First-principles data

Crystal; System; Functional; m(Ni) within the atomic spheres at t = 13.19 fs [μB]; m(Ni) within the atomic spheres at t = 24.08 fs [μB]; m(Ni) within the atomic spheres at t = 38.38 fs [μB]; m(Ni) within the atomic spheres at t = 51.74 fs [μB]; m(Ni) within the atomic spheres at t = 71.09 fs [μB]; m(Ni) within the atomic spheres at t = 94.34 fs [μB]
(110) face of NiAl with no adsorbed species; recoil ejection of Ni from the surface, surface-normal outward recoil, E_r = 6.227 eV, Ni with 4 Ni-Ni / 6 Ni-Al bonds to the surface, 0.17 Å below the topmost atom, lateral cell 0.92 nm², 0 K, one trajectory; r2SCAN molecular dynamics; 0.00; 0.00; 0.90; 0.99; 1.07; 1.40